Calculations on a fluorine interstitial defect (F<sub>i</sub>) in V (space group Im-3m) (minimum-energy position, CN = 6 (F–V), via dissociation of HF into dissolved F and free H<sub>2</sub>) with r2SCAN meta-GGA (remark: not checked against measurements; run without spin, though r2SCAN would give the crystal moments) yield a dissolution energy neglecting zero-point vibrations of 0.32 eV and a dissolution energy including zero-point vibrational energy of 0.27 eV.
With rev-vdW-DF2//r²SCAN+rVV10, we obtain for the reaction 1/2 I2(g) → I(surface) on originally adsorbate-free Ge(100) with buckled dimer rows in p(2×2) order, with 12.5 I nm⁻² added by adsorption (periodic surface cell, 1.28 nm² in area) (remark: r2SCAN+rVV10 missed its lab check on metals; a lower structure may exist; a rebuilt layer, which a real surface needn't reach) an average reaction energy from zero to this coverage of -0.97 eV and an average ΔE of reaction over the coverage range from 9.4 per nm² to the present coverage of -0.74 eV.